Computed values

r2SCAN ΔSCF on HSE06 geometries gives a Si atom (bonded to 1 H at 1.52 Å, 1 O at 1.69 Å and 3 Si at 2.36 to 2.49 Å; bonded to the added H; 0.4 Å into the Si from the interface) at interstitial H (charge -1; 0.6 Å into the amorphous SiO2 from the interface) in a stack of SiO2/Si(111) interface (remark: atoms' shifts narrowly missed their lab check; one small model of the interface; a lower structure may be missing; the frozen core made Si's shifts 12% too large in test molecules) a Si 2p CLS vs. the average BE inside defect-free Si of 0.09 eV.